{"formula": "Si vacancy with added 3 H near the interface of pseudomorphic Si0.5Ge0.5 on Si(001)", "case": "3.4 Å into the Si from interface 1", "xc": "HISS", "remark": "one site in one model; shallow levels aren't counted", "most stable defect charge state with the Fermi energy at the valence-band maximum of Si0.5Ge0.5 [e]": 0.00, "lowest-energy charge state with the Fermi level at the Si0.5Ge0.5 CBM [e]": -1}